Q: What does optB86b-vdW give for a bilayer of H-WSTe (Te-W-S from the bottom) on H-WSTe (S-W-Te from the bottom) in AbA BaB stacking (stacking notation starts at the bottom, capitals mark anions) (remark: not checked against measurements)?
A: The wavenumber of the rigid-layer shear mode is 18.6 1/cm and the rigid-layer breathing mode frequency is 26.0 1/cm.